freestanding Hf0.5Zr0.5O2 membrane with (010) faces and 6 cation layers, derived from the polar oIII polymorph (Pca2_1), polar axis c, Hf and Zr in alternate planes, with 2 H2O taken up on each face per 27 Å² cell; one-shot HSE06 on r2SCAN+rVV10 orbitals and geometries (remark: not checked against measurements; sensitive to the arrangement of H; the k-mesh can miss a band edge); ionisation energy (mean of both faces) 7.83 eV; electron affinity (mean of both faces) 1.96 eV; calculated band gap (counting any surface states) 5.87 eV
sinoite (disilicon dinitride oxide), Na dopant on a Si site; DFT (r2SCAN) (remark: this charge state isn't settled); Bader charge of the Na atom (defect charge +3) 0.89 e; Bader charge of the Na atom (defect charge +1) 0.87 e; Bader charge of the Na atom (defect charge -3) 0.83 e
atomic Si overlayer on Ti5Si3(0001) with both Si and Ti exposed, 1.44 nm² cell; rev-vdW-DF2 (remark: not checked against measurements; lies above a mixture of thinner and denser layers in rev-vdW-DF2; the program warned about an electronic state); mean formation energy per adsorbate (8.3 per nm², against SiH4(g) and H2(g)) -0.34 eV; mean formation energy per adsorbate (10.4 per nm², against SiH4(g) and H2(g)) -0.33 eV; mean formation energy per adsorbate (12.5 per nm², against SiH4(g) and H2(g)) -0.32 eV
W substituting for one Mo atom at a depth of 1.5 Å in Si-terminated Mo3Si(110); RPBE on rescaled rev-vdW-DF2 geometries (remark: the same calculation in rev-vdW-DF2 missed its lab check on pure metals); substitution energy (W taken from solid W, Mo returned to solid Mo) 0.31 eV; segregation energy (from the like site 4.1 Å deep, negative if this site is favored) -0.04 eV
F-terminated Si(100)-(2×1) (one F per dimer atom), one impact of a neutral 25 eV Ar atom, incident along the normal, on a line that passes 1.28 Å from F 1.5 Å above the top and 1.26 Å from Si at the top, slab at 0 K; RPBE on r2SCAN geometries (remark: not checked against measurements; one trajectory, not a mean); lasting energy change (of the relaxed slab and whatever left it, at rest, over the untouched slab and the free projectile) 1.95 eV
the gas-phase reaction ZrCp(OtBu)3 → ZrCp(OtBu)2 + OtBu; PBE0-D3(BJ); Zr-O distance to the leaving ligand in the reactant 1.928 Å; total Wiberg-Mayer bond order to the leaving ligand 0.98; relaxed force constant of the bond that breaks 347 N/m; Bader charge on the leaving ligand in the reactant -0.65 e; electronic dissociation energy to unrelaxed fragments 488 kJ/mol
amorphous InGaZnO4 (a-InGaZnO4), O atom (bonded to 2 In and 1 Zn; 3.60 Å from the defect) at an O vacancy (charge +2; the missing O was bonded to 3 In and 1 Ga; nearest metals Ga at 2.2 Å, In at 2.2 Å, In at 2.3 Å, In at 2.6 Å and Ga at 3.4 Å); DFT (r2SCAN) (remark: such values missed their lab check; a learned potential made the glass); quadrupole coupling C_Q of ¹⁷O 3.80 MHz; field-gradient asymmetry η 0.35
bare InP(110), F atom (bonded to P of the surface) of reacted XeF2 (split into Xe (with no bond to the surface), F (on P) and F (on In)), coverage 0.68 per nm²; PBEsol ΔSCF on r2SCAN+rVV10 geometries (remark: not checked against measurements; other products may be lower); core-level F 1s binding-energy shift (relative to F bonded to Xe in gaseous XeF2) -0.76 eV
amorphous SiO2 with 4.1 OH per nm², carrying the product of O-H* + MoOCl4 → O-MoOCl3* + HCl, reaction MoOCl3* + H2 → MoHCl3(OH)*, 1.45 nm² cell; HSE06-D3(BJ)//r2SCAN+rVV10 (remark: not checked against measurements; one patch of a glass that a learned potential made; the slab has a lower form); activation barrier (from the adsorbed state) 2.28 eV; transition-state energy (relative to the separated reactants) 2.25 eV; reaction energy (from the separated reactants to the adsorbed products) 1.01 eV
(Mg, Hf)-codoped wurtzite AlN (25% and 25% of cation sites, respectively) with alternating doped and undoped basal planes, stress-free, Al24Mg12Hf12N48 cell; r2SCAN+rVV10 (remark: this method missed its lab check); electromechanical coupling kt² 17.5 %
reaction Rh(CO)* → Rh* + CO* on Rh(111) precovered with 9.9 AlCl per nm², 1.01 nm² cell; harmonic transition-state theory on rev-vdW-DF2 (remark: this method missed its lab check on clean surfaces' barriers; the surface itself rearranges; the layer rearranges into a higher form than its reference, and a lower one may exist); log10 of the forward rate constant in s⁻¹ (200 °C) 1.8; log10 of the forward rate constant in s⁻¹ (300 °C) 4.1; log10 of the forward rate constant in s⁻¹ (400 °C) 5.6
gas-phase DEA reaction CoBr(CO)3 + e⁻ → Co(CO)3 + Br⁻; ωB97M-V//ωB97X-D3(BJ) (remark: not checked against measurements; a ground state's spin is unsure); thermochemical threshold energy at 0 K -0.19 eV
a-Al2O3/a-InGa3Zn2O8 stack, Al atom (bonded to 5 O at 1.77 to 2.06 Å; 3.4 Å into the amorphous Al2O3 from the interface) in a stack; HSE06 ΔSCF (remark: atoms' shifts narrowly missed their lab check; one small model of the interface; the frozen core made Al's shifts 12% off in test molecules); core-level Al 2p binding-energy shift (relative to the mean line inside the amorphous Al2O3) 0.29 eV
amorphous 2:1:1 indium-gallium-zinc oxide, Zn atom (bonded to 4 O; 3.53 Å from the defect) at an O vacancy holding one H (charge +1; as H on metal; the missing O was bonded to 1 In, 1 Ga and 1 Zn; nearest metals Ga at 1.8 Å, In at 2.3 Å, Zn at 2.6 Å, Ga at 3.3 Å and Zn at 3.5 Å); LAK on r2SCAN geometries (remark: such values missed their lab check; a learned potential made the glass); quadrupole coupling C_Q of ⁶⁷Zn -37.8 MHz
single Mo adatom on the W(110) surface whose outermost layer is one-quarter Au; r2SCAN+rVV10 (remark: the added element's arrangement is assumed); distance to the nearest W atom (at its lowest site) 2.42 Å; height above the clean surface's outermost atom (at its lowest site) 1.44 Å; Bader charge (at its lowest site) 0.06 e; magnitude of its Hirshfeld spin moment (at its lowest site) 0.00 μB
V_O in amorphous In-Ga-Zn-O (In:Ga:Zn = 5:1:3 at. ratio), mean over sites; HSE06 (relaxed in HSE06) (remark: a learned potential made the glass; not checked against measurements; the RPA puts such levels lower in energy; leaves out sites that trap nothing, so probably too deep for the whole film; some of its traps are shallow in r2SCAN, and may ionise in a larger cell); transition level below conduction band (+2/0) -0.34 eV
breakup of the gaseous Sn(OAc)⁺ ion into a singly charged tin cation and neutral OAc; ωB97M-V//ωB97X-D3(BJ) (remark: not checked against measurements); dissociation energy at 0 K 4.59 eV
one Ar atom on free-standing monolayer 1H-MoS2 with one Mo vacancy; transition-state theory on rev-vdW-DF2 on r2SCAN+rVV10 geometries (remark: not checked against measurements; a lower site may be missing; rough, by a factor of ten or more; no tunnelling); log10 of the rate of crossing the barrier through the sheet in s⁻¹ (per opening, from the gas at 1 bar, 25 °C) -63.6; log10 of the rate of crossing the barrier through the sheet in s⁻¹ (per opening, from the gas at 1 bar, 400 °C) -24.8
gaseous GeHF2Cl, name: chlorodifluorogermane; ωB97X-D3(BJ); Ge-H distance 1.516 Å; Ge-F distance (center to ligand) 1.717 Å; Ge-Cl distance 2.106 Å; Cl-Ge-F angle 108 degrees; Cl-Ge-H angle 114 degrees; F-Ge-F angle 105 degrees
CHOH* fragmentation step giving CH* + OH* on an Ni(111) slab; rev-vdW-DF2 (remark: this method missed its lab check); activation barrier from the adsorbed reactant 0.69 eV
gaseous Si(nPr)Cl, name: chloro(propyl)silicon; CCSD(T)//ωB97X-D3(BJ) (remark: not checked against measurements); vertical ionization energy 8.73 eV; adiabatic ionization energy 8.27 eV; vertical electron affinity 0.65 eV; anion vertical detachment energy 1.09 eV
Σ5 (430)/(100)[001] asymmetric tilt grain boundary in CsCl-type NiAl; DFT (r2SCAN) (remark: not checked against measurements); work of separation 3.20 J/m²
gas-phase DEA reaction MoOF + e⁻ → MoO⁻ + F; B2GP-PLYP-D3(BJ)//ωB97X-D3(BJ) (remark: not checked against measurements; a ground state's spin is unsure); thermochemical threshold energy at 0 K 5.00 eV
gas-phase reaction Mn(hfac)2 → Mn(hfac) + hfac, hfac: hexafluoroacetylacetonato; ωB97M(2)//PBE0-D3(BJ) (remark: not checked against measurements); bond dissociation enthalpy at 298 K 465.5 kJ/mol
a single Al adatom on Ru(0001), with a full layer of H in fcc hollows; r2SCAN+rVV10 (remark: this method missed its lab check on metal adatoms); adsorption energy from the free atom (negative if bound) -3.011 eV
B3-type AlN:Zr with cation-site occupancies of 12.5% Zr and 4.17% compensating vacancies, stress-free, one quasi-random Al40Zr6N48 cell; DFT (LDA) (remark: not checked against measurements); lattice constant a 4.406 Å
V2GeC (space group P63/mmc), r2SCAN structure; r2SCAN+SOC + Boltzmann transport with a constant relaxation time (remark: the same calculation in r2SCAN missed its lab check on Hall coefficients for a constant mean free path; the mean Hall coefficient's sign depends on the scattering that is assumed); ordinary weak-field Hall coefficient at 295 K (negative if electron-like) (field along a) -0.616 ×10⁻¹⁰ m³/C; ordinary weak-field Hall coefficient at 295 K (negative if electron-like) (field along c) -0.507 ×10⁻¹⁰ m³/C; ordinary weak-field Hall coefficient at 295 K (negative if electron-like) (averaged over directions) -0.579 ×10⁻¹⁰ m³/C
the aqueous cleavage of the Hf-O bond of Hf(OH)3-OAl(OH)2(H2O) (a cluster model of doped or mixed HfO2) by HF2⁻, 3 further explicit waters, etchant at 1 mol/L, a path on which the metal first binds the new group; LC-ωPBE-D3(BJ)/SMD//B3LYP-D4 (remark: this method missed its lab check; includes the metal's uptake of water; the metal may hold too few waters; forms with a further bridge, which can be much lower, were left out); Gibbs energy of the reactant complex relative to the separated reactants (25 °C) -63.4 kJ/mol; Gibbs energy of the first transition state relative to the separated reactants (Hf-F forms, 25 °C) -26.8 kJ/mol; Gibbs energy of the first intermediate relative to the separated reactants (with the bond whole and a new group other than water on the metal, 25 °C) -109.8 kJ/mol; Gibbs energy of the second transition state relative to the separated reactants (Hf-F forms, 25 °C) -51.5 kJ/mol; Gibbs energy of the second intermediate relative to the separated reactants (with the bond whole and a new group other than water on the metal, 25 °C) -133.0 kJ/mol; Gibbs energy of the third transition state relative to the separated reactants (Hf-O breaks, 25 °C) -76.3 kJ/mol
disordered RuO2 on Ru(0001) with an OH density of 3.8 nm⁻² (ruthenium native-oxide model), reaction Ru(tmm)(CO)3 → Ru(tmm)(CO)2* + CO (Ru(tmm)(CO)3 = tricarbonyl(trimethylenemethane)ruthenium) at a full inhibitor layer of acetic acid (bound by AcOH + OH* → C2H3O2* + H2O; 3.8 per nm²), 1.57 nm² cell, gas at 10 Pa; transition-state theory on r2SCAN+rVV10 (remark: not checked against measurements; from a constrained structure, not a true saddle; one patch of a glass that a learned potential made; the true top may be higher; with estimated vibrations); log10 of the net rate per site in s⁻¹, ignoring competing reactions (150 °C) -10.2; log10 of the net rate per site in s⁻¹, ignoring competing reactions (250 °C) -8.5; log10 of the net rate per site in s⁻¹, ignoring competing reactions (350 °C) -7.3
hexagonal gallium nitride, Si dopant on a N site, charge -1, no free-carrier scattering, averaged over directions; r2SCAN + T-matrix and Boltzmann transport (remark: this method missed its lab check on dopants that give free carriers; the defect's scattering is probably a little low; the change in the bonds probably reaches beyond the atoms calculated); lattice thermal conductivity at 300 K (1e17 defects/cm³) 240 W/(m K); lattice thermal conductivity at 300 K (1e18 defects/cm³) 237 W/(m K); lattice thermal conductivity at 300 K (1e19 defects/cm³) 213 W/(m K); lattice thermal conductivity at 300 K (1e20 defects/cm³) 130 W/(m K); lattice thermal conductivity at 300 K (1e21 defects/cm³) 51.6 W/(m K)
Mo(110)-(2×1) with 0.5 ML of O in threefold hollow sites, surface Mo atom (bonded to O and 10 Mo, and to O of the adsorbate; 1.1 Å below the adsorbate-free surface's top heavy atom) beside intact adsorbed iPrOH, coverage 0.89 per nm²; RPBE ΔSCF on r2SCAN+rVV10 geometries; core-level Mo 3d5/2 binding energy (from the Fermi level, calibrated to one measured line) 228.14 eV; core-level Mo 3d5/2 binding-energy shift (relative to the substrate's own line) 0.24 eV
amorphous Si3N4 with 4.3 NH2 and 4.3 NH per nm², reaction CH3O3S* + H2O → MeSO3H + OH* at a full inhibitor layer of methanesulfonic acid (bound by MeSO3H + NH2* → CH3SO3* + NH3; 3.4 per nm²), 1.16 nm² cell, gas at 10 Pa; transition-state theory on r2SCAN+rVV10 (remark: this method missed its lab check on layers' densities and losses; its edge-sharing tetrahedra may be unusually reactive; one patch of a glass that a learned potential made; the slab has a lower form); log10 of the rate constant of desorption of the gaseous product in s⁻¹ (250 °C) 7.0; log10 of the reaction probability per collision (250 °C) -15.1